DFT results

According to BEEF-vdW, tetragonal FeSi2 has an electronic density of states near the Fermi level (within about 0.4 eV) of 0.427 states/eV per atom.